{"formula": "NaC3H2O3N3·H2O", "sg": "P-1", "xc": "r2SCAN+rVV10", "electrons per atom (filled shells, H 1s)": 0.4, "band centre from the valence band top (filled shells, H 1s) [eV]": -6.87}
{"formula": "C₄H₆CuN₃", "sg": "I4̄2d, no. 122", "xc": "r2SCAN+rVV10", "electrons per atom (filled shells, H 1s)": 0.6, "band centre from the valence band top (filled shells, H 1s) [eV]": -6.82}
{"formula": "Ga₂Pd₄La₃", "sg": "C2/m, no. 12", "xc": "r2SCAN", "electrons per atom (filled shells, Ga 4s)": 1.2, "band centre from the Fermi level (filled shells, Ga 4s) [eV]": -6.42, "electrons per atom (filled shells, Ga 4p)": 2.0, "band centre from the Fermi level (filled shells, Ga 4p) [eV]": -2.36}
{"formula": "Ag₂Rb₂GeS₄", "sg": "C2/c, no. 15", "xc": "r2SCAN+rVV10", "electrons per atom (filled shells, Ge 4p)": 2.2, "electrons per atom (filled shells, S 3p)": 4.9, "band centre from the valence band top (filled shells, S 3p) [eV]": -2.33}